Computed values

formula & symmetry & case & method & cell spin magnetic moment [Bohr magnetons] & maximum local spin moment [Bohr magnetons] \\
\hline
PtCs2F4Cl2 & I4/mmm & substitutional Ba impurity at the Cs site, substituted fraction x = 1/8 & TASK & 0.992 & 0.148 \\